r²SCAN ΔSCF on r²SCAN+rVV10 geometries gives a C atom (bonded to H, O and 2 C) of intact adsorbed iPrOH on clean (110)-oriented GaAs surface (coverage 0.74 per nm²) (remark: its lab check passed, but had no case like this) a C 1s binding energy (referenced to the vacuum level of the adsorbate-free surface, calibrated to one measured line) of 292.00 eV.

RPBE//r²SCAN+rVV10 predicts that the reaction Zr(CF3COO)* + F* + CF3COOH(g) → Zr(CF3COO)2* + HF(g) at the added Zr atom (originally bonded to 6 F) on β-ZrF4(100) + 1 ZrF4 unit (1.54 nm² cell) (remark: not checked against measurements) has a ΔE_rxn for the ligand-uptake step of 0.72 eV.

LAK on r²SCAN geometries predicts that a Zn atom (bonded to 4 O; 2.78 Å from the defect) at an O vacancy holding one H (charge +1; as H on metal; the missing O was bonded to 3 In; nearest metals In at 2.0 Å, In at 2.1 Å, In at 2.3 Å, Zn at 2.8 Å and Ga at 3.3 Å) in non-crystalline In–Ga–Zn oxide with [In]:[Ga]:[Zn] = 3:1:1 (remark: such values missed their lab check; a learned potential made the glass; includes a lasting rearrangement of the glass) has a ⁶⁷Zn quadrupolar coupling constant C_Q of 20.8 MHz.

ωB97M-V//ωB97X-D3(BJ) gives an intermediate of the gas-phase reaction Ru(cyclo[CHCHCHCHN])(EtCp) + Si(OH)3(Si(OH)3) → Ru(cyclo[CHCHCHCHN])(Si(OH)3) + Si(OH)3(cyclo[C(CH2CH3)CHCHCHCH]) (singlet, whose only reacting bonds are the old Ru-C and the new Ru-Si; second reactant: a molecular model of an oxygen vacancy, which is an Si-Si bond; surface modeled: silica) (remark: not checked against measurements) a 298 K enthalpy referenced to the isolated reactants of -18.3 kJ/mol.

rev-vdW-DF2 gives OH/Rh(211) with 1.7 EtCp nm⁻² preadsorbed (1.78 nm² cell) (remark: this method missed its lab check on clean surfaces; the clean surface's cell may differ in width) an E_ads − E_ads(clean surface), positive if weaker of 0.01 eV.

transition-state theory with Eckart tunneling on r²SCAN-D4//ωB97X-D3(BJ) gives the gas-phase reaction between Ga(CH3)3 and atomic O yielding Ga(CH2)(CH3)2 and OH by abstraction (remark: in ωB97M-V at 300 °C it's limited by collisions, so only an upper bound; overstated, as the saddle lies below the reactants; the pair may be trapped as a complex) a log10 of the bimolecular rate constant in cm³/(molecule·s) at 100 °C (high-pressure limit) of -9.2, a log10 of the bimolecular rate constant in cm³/(molecule·s) at 200 °C (high-pressure limit) of -9.2, a log10 of the bimolecular rate constant in cm³/(molecule·s) at 300 °C (high-pressure limit) of -9.1 and a log10 of the bimolecular rate constant in cm³/(molecule·s) at 400 °C (high-pressure limit) of -9.1.

PBEsol on r²SCAN geometries predicts that indium at the silicon position (In_Si) in molybdenum silicide Mo3Si (Pm-3n) (remark: not checked against measurements) has an In impurity formation energy, referenced to bulk In and bulk Si of 2.25 eV.

r²SCAN+rVV10 gives a slab model of the tetragonal Hf0.5Zr0.5O2 (101) surface (P42/nmc, free-standing, 6 cation layers) (indexed on a 3.6 × 3.6 × 5.2 Å cell, Hf and Zr in alternate planes, with 2 H2O taken up on each face, doped with 1 Si for Hf per 45 Å² cell, dopants in the outermost cation layer at the face with the higher vacuum level before doping) (remark: not checked against measurements; sensitive to the arrangement of H) a doping-induced change in the work function difference between faces (initially higher vacuum-level face minus initially lower) of -0.21 eV.

TASK gives H-decorated P_Si near the (001) Si–Al2O3 interface (3.2 Å into the Si from interface 1, the upper (001) face of Si against Al2O3) (remark: one site in one model; shallow levels aren't counted; the passivant doesn't stay bonded at the defect) a defect charge stable across the Si bandgap of 0.00 e.

r²SCAN predicts that an extra Sb atom in amorphous Cu50Ta50 (relaxed from the largest voids, mean over sites) (remark: a learned potential made the glass) has a Bader charge of Sb at the transition state of the easiest hop of -0.41 e, an atomic volume of Sb from Bader analysis, saddle point of the easiest hop of 20.0 Å3, a magnetic moment of Sb at the saddle point of the lowest-barrier hop of 0 Bohr magnetons and a Sb nearest-neighbor distance in the transition state of the easiest hop of 2.44 Å.

r²SCAN predicts that an O atom (bonded to 2 In and 2 Ga at 1.88 to 2.41 Å) in amorphous In-Ga oxide (In:Ga = 2:1) (defect-free, quenched sample 5) (remark: such values missed their lab check; a learned potential made the glass) has a ¹⁷O NMR quadrupolar coupling parameter C_Q of 2.29 MHz and a quadrupolar asymmetry parameter ηQ of 0.89.

r²SCAN+rVV10 gives the reaction Si-O + H2 → Si-H + H-O of one molecule with one Si-O bond in vitreous La2Si2O7 (at one 1.61 Å bond picked as typical, with the attacked Si bonded to 4 O, and the leaving O to 1 Si and 2 La at angles of 95° and 139° to the bond) (remark: barely checked against measurements; a learned potential made the glass; other bonds change too; probably about 0.2 eV too low, to judge by coupled cluster on molecules; the search is unsure in glasses with a metal; includes the molecule's move from another atom, where it may react more easily; the attacked bond doesn't fully break) an energy barrier relative to the most stable pre-reaction complex at the bond of 2.26 eV.

r²SCAN predicts that an O atom (bonded to 4 In; 3.18 Å from the defect) at an O vacancy holding one H (charge +1; as H on metal; the missing O was bonded to 3 In; nearest metals In at 2.2 Å, In at 2.5 Å, In at 2.6 Å, In at 2.8 Å and Ga at 3.0 Å) in amorphous In-Ga oxide (In:Ga = 3:1) (remark: not checked against measurements; a learned potential made the glass; without the cell's charged background, about 0.2 eV higher per unit of positive charge; with the core hole its sign may differ) has an initial-state O 1s core-level binding energy shift relative to the O average in the defect-free film of 0.30 eV and an O 1s binding energy shift in the initial-state approximation, relative to the same atom without the defect of 0.23 eV.

r²SCAN+rVV10 + harmonic transition-state theory on rescaled r²SCAN geometries and vibrations gives oxygen interstitial migration in titanium carbide TiC (Fm-3m) (at rest O takes a site of C and pushes that atom out, under 1 bar of O2, as if the solution stayed dilute and no compound formed) (remark: not checked against measurements; a lower path may have been missed; beyond the dilute limit, so only a formal value) a log10 P (permeability in atoms/m/s, T = 100 °C) of -24.4, a log10 P (permeability in atoms/m/s, T = 400 °C) of -5.8 and a log10 P (permeability in atoms/m/s, T = 800 °C) of 2.8.

PBEsol + Landauer transport gives the Co-substituted Σ5 (210)[001] STGB (Al site) of CsCl-type RuAl (0.84 solute atoms per nm²) (remark: the same calculation in r2SCAN missed its lab check on pure metals' clean boundaries; what a magnetic solute adds depends strongly on the functional; the functionals differ on the solute's moment; may not be converged) an additional specific resistance due to the solute of 0.050 fΩ m², a Sharvin-corrected specific resistance of 1.75 fΩ m², a 1 − T̄ (T̄ = mean electron transmission probability) of 70.1 % and a Landauer conductance divided by cross-sectional area of 0.4003 ×10¹⁵ S/m².

r²SCAN gives an O atom (bonded to 1 Ga and 3 Zn; to 1 Ga and 2 Zn without the defect; 3.19 Å from the defect) at interstitial H (charge +1; as a hydroxyl; nearest metals Zn at 2.4 Å, Zn at 2.4 Å, Zn at 2.6 Å, Ga at 2.8 Å and Zn at 2.8 Å) in non-crystalline In–Ga–Zn oxide with [In]:[Ga]:[Zn] = 1:3:6 (remark: such values missed their lab check; a learned potential made the glass; includes a lasting rearrangement of the glass) a ¹⁷O NMR quadrupolar coupling parameter C_Q of -3.12 MHz and a quadrupolar asymmetry parameter ηQ of 0.87.